Computed values

DFT-r2SCAN run on (111)-oriented Ca32Ti7SnN32 surface in P1 finished: surface energy σ = 1.23 J/m^2
r2SCAN+rVV10 run on (110)-oriented RhAu7 surface in Fm-3m finished: surface energy σ = 1.57 J/m^2
DFT-r2SCAN run on (011)-oriented NaTbP2S6 surface in P-1 finished: surface energy σ = 0.14 J/m^2
DFT-r2SCAN run on (-111)-oriented KSr2Si4O10F surface in P-1 finished: surface energy σ = 1.04 J/m^2
DFT-r2SCAN run on (30-32)-oriented ScHfTaO6 surface in P321 finished: surface energy σ = 1.48 J/m^2
DFT-r2SCAN run on (001)-oriented Y4ThPd15 surface in P4/mmm finished: surface energy σ = 1.58 J/m^2
r2SCAN+rVV10 run on (111)-oriented PbSi15F64 surface in P-43m finished: surface energy σ = 0.13 J/m^2
DFT-r2SCAN run on Y2Ni12As7 in P-6, (21-31) surface, no spin finished: surface energy σ = 1.25 J/m^2